A-La2O3, [11-20] axis strained uniaxially by -1.5%
functional: PET-OMAD-S (machine-learned potential)
remark: doubtful: it relaxed to a cell whose proportions differ from the given one's by over 8%
ΔE vs. the undeformed cell: 2.836 meV/atom
axial stress under uniaxial loading (tensile positive): -3.213 GPa

Cd6S2Te3Se [P1]
functional: DFT (LDA)
volume: 29 A^3/atom